Computed values

Q: What does PBEsol on HSE06 geometries give for interstitial C (charge -1; spin moment 1 μB; 4.5 Å into the amorphous SiO2 from the interface; nearest its centre are C at 0.0 Å, O at 1.4 Å and Si at 1.8 Å) in a stack of SiO2-covered 4H-SiC(11-20) (remark: atoms' shifts narrowly missed their lab check; one small model of the interface)?
A: The defect-induced O 1s BE shift without final-state effects (mean of 2 atoms 2.8 Å from the defect center) is -0.62 eV, the change in initial-state O 1s binding energy caused by the defect at one atom 2.9 Å from its centre is -0.39 eV, the change in initial-state O 1s binding energy caused by the defect at one atom 3.0 Å from its centre is -0.35 eV, the change in initial-state O 1s binding energy caused by the defect at one atom 3.2 Å from its centre is -0.28 eV, the change in initial-state O 1s binding energy caused by the defect at one atom 3.4 Å from its centre is 0.06 eV and the change in initial-state Si 2p binding energy caused by the defect at one atom 3.4 Å from its centre is -0.72 eV.

Task: estimate the PBEsol on HSE06 geometries result for interstitial H (charge -1; 0.8 Å into the amorphous SiO2 from the interface; nearest its centre are H at 0.0 Å, Si at 1.5 Å and O at 2.2 Å) in a stack of m-HfO2(001) on a-SiO2 (remark: atoms' shifts narrowly missed their lab check; one small model of the interface).
Answer: defect-induced O 1s BE shift without final-state effects (mean of 2 atoms 2.8 Å from the defect center) -0.32 eV, change in initial-state O 1s binding energy caused by the defect at one atom 3.1 Å from its centre -0.31 eV, change in initial-state O 1s binding energy caused by the defect at one atom 3.2 Å from its centre -0.32 eV, defect-induced Si 2p BE shift without final-state effects (mean of 2 atoms 3.2 Å from the defect center) -0.34 eV, defect-induced initial-state O 1s binding-energy shift for one atom 3.3 Å from the defect center (lower-valued of 2 site types at that distance) -0.91 eV and defect-induced O 1s BE shift without final-state effects (one atom 3.3 Å from the defect center, higher signed value of the 2 site types there) -0.48 eV

Q: What does PBEsol on HSE06 geometries give for a regular Si-Si bond with added F (charge -1; 0.4 Å into the Si from the interface; nearest its centre are Si at 0.7 Å, O at 1.1 Å and O at 1.9 Å) in a stack of SiO2 on Si(001) (model 3) (remark: atoms' shifts narrowly missed their lab check; one small model of the interface; the passivant doesn't stay bonded at the defect; the named bond stays whole, and another breaks)?
A: The change in initial-state O 1s binding energy caused by the defect at one atom 6.2 Å from its centre is -0.18 eV and the change in initial-state Si 2p binding energy caused by the defect at one atom 6.5 Å from its centre is -0.46 eV.